r2SCAN on HSE06 geometries run on theta-Al2O3 in C2/m, Mg on Al's site next to Si on Al's site, charge -1, spin 1/2, on the Al site with 4 O at a mean 1.77 Å and the Al site with 6 O at a mean 1.93 Å, about C1 symmetry, nucleus: Al with 4 O at 1.77 to 1.82 Å, 2.56 Å from the atom with the most spin (remark: this charge is never the stable one) finished: quadrupole coupling eQVzz/h of ²⁷Al = 5.21 MHz, net spin on the atom (in its Voronoi cell) = 0.157 electrons
r2SCAN on HSE06 geometries run on aluminum nitride (AlN), cadmium at the aluminum position, charge 0, spin 1/2, about C3v symmetry, nucleus: Al with 4 N at 1.87 to 1.90 Å, 1.9 Å from the atom with the most spin, mean of 3 alike finished: quadrupole coupling eQVzz/h of ²⁷Al = 4.58 MHz, net spin on the atom (in its Voronoi cell) = -0.003 electrons